{"formula": "La₄YGa₅(101) surface", "sg": "No. 123", "case": "10.8 Å film", "xc": "HSE06", "remark": "doubtful: it includes the strain energy of another functional's geometry", "γ_surf [J m-2]": 1.20}